Computed values

crystal & space group & system & theory & mean density of states in a window of roughly ±0.2 eV centred on E$_{F}$ [states/eV per atom] \\
\hline
D022 NbAl3 & I4/mmm & at 6 GPa & r²SCAN & 0.109 \\